Simulation summary

1. HgS₆Zn₅ (No. 1): rVV10 (remark: doubtful: the cell and its end members may not have kept one structure) HgS–ZnS mixing energy (P3221 endmembers as reference) 26.22 meV per atom
2. HgS₃Zn₂ (No. 1): LDA (remark: doubtful: it includes the strain energy of another functional's geometry) HgS–ZnS mixing energy (P3221 endmembers as reference) 41.17 meV per atom